Simulation summary

compound	symmetry	theory	remark	Sc2Co–Hf2Co mixing energy (I4/mcm endmembers as reference) [meV/atom]
HfScCo	Ima2	PBEsol	doubtful	28.20